Q: What does DFT (LDA) give for Cd3SeTe2 (I-4m2)?
A: The theoretical energy band gap is 0.4 eV.

Task: estimate the DFT-PBEsol result for Zr3N4 (zirconium nitride) (I-43d, #220).
Answer: lowest q = 0 optical phonon frequency ν_opt (minus sign if imaginary) 59.57 1/cm and average high-frequency dielectric constant 7.373

Task: estimate the MACE-MPA-0+D3(BJ) (machine-learned potential) result for ordered In0.25Ga0.75Se0.75S0.25 (P3m1, #156) (at 1.5 GPa).
Answer: cell volume per atom 24 Å^3/atom

Q: What does Stillinger-Weber (force field) give for ordered HgSe0.25S0.75 (P-43m, #215)?
A: The cell volume per atom is 26 Å^3/atom.

Task: estimate the AM05 result for rock salt GeSe (Fm-3m, #225) ((001) in-plane biaxial strain of +3%, no out-of-plane cell relaxation).
Answer: strain energy per atom 20.27 meV atom⁻¹ and ⟨σ_∥⟩ (tension positive) 4.662 GPa

Q: What does SevenNet-l3i5 (machine-learned potential) give for Lu2Mn2O7 (lutetium manganese oxide) (Fd-3m, #227)?
A: The K_0 is 188 GPa.

Q: What does PW91 give for AgScPt3O8 (silver scandium platinum oxide) (R3m, #160)?
A: The formation enthalpy is -1.1 eV per atom.

Task: estimate the rSCAN result for CeNi2B2C (I4/mmm).
Answer: theoretical energy band gap 0.0 eV
Experimentally, it has a band gap of 0 eV (LuNi2B2C type, a metal, no gap).

Task: estimate the DFT-PBEsol result for MnZn4 intermetallic (Im-3m, #229) (remark: not the ground state).
Answer: cell volume per atom 18 Å^3/atom

Q: What does DFT-PBEsol give for cubic perovskite BaTiO3 (+0.75% equibiaxial strain in (001))?
A: The CBM effective mass is 0.57 m0.
Experiment gives BaTiO3 (P4mm) an electron mass of 6.5 m_e (n-type).

Task: estimate the HSE06@PBE result for a sheet of GeSb2Se2Te2 (-2% uniaxial strain in its plane, at right angles to a shortest lattice vector) (remark: doubtful).
Answer: EA 3.8 eV

Task: estimate the DFT-r2SCAN result for TaRuCoAl intermetallic (P4mm, #99) (+1.5% equibiaxial strain in (001)).
Answer: lowest q = 0 optical phonon frequency ν_opt (minus sign if imaginary) 135.7 1/cm